rigid-ion Morse (force field) gives BaCa3O4 [Pm-3m] (remark: doubtful: the cell and its end members may not have kept one structure) a mixing enthalpy with respect to Fm-3m BaO and Fm-3m CaO of 162.1 meV/atom.